| Formula | Symmetry | Case | Theory | Remark | Calculated band gap [eV] |
|---|---|---|---|---|---|
| cubic MgYAuAg(110) surface | F-43m | 9.7 Å film | DFT-HSE06 | - | 0.0 |
| Au2Al | - | (110) film, about 8 Å thick | HSEsol | - | 0.0 |
| monoclinic MgSnZn2O4(010) surface | Cm | 8.4 Å film | HSE12 | doubtful: the cells may differ in a second way, such as a distortion that only some of them made, so their differences needn't come from the stated change | 2.2 |
| tetragonal Nb4VIr5(110) surface | P4/mmm | 8.0 Å film | DFT (LDA) | - | 0.0 |
| tetragonal Ag8In(100) surface | I4/mmm | 8.7 Å film | DFT-PBEsol | - | 0.0 |
| monoclinic TaW4S8Se2 | Cm | isolated sheet, 2 layers | HISS | - | 0.0 |
| orthorhombic Sc5AsSe4(100) surface | Immm | 7.6 Å film | DFT-HSE06 | - | 0.0 |
| Sr2Cu3O5 | Cmmm | (100) surface, 5.8 Å film | HISS | - | 0.0 |
| tetragonal WPd5Cu4(110) surface | P4/mmm | 7.9 Å film | DFT-HSE06 | - | 0.0 |
| orthorhombic HfPdSb(010) surface | Pnma | 4.4 Å film | DFT-HSE06 | - | 0.0 |
| tetragonal Mg2Sn5(101) surface | P4/mbm | 7.7 Å film | DFT-PBEsol | - | 0.0 |
| hexagonal Ru5Ni3(11-20) surface | P-6m2 | 5.3 Å film | DFT-r2SCAN | - | 0.0 |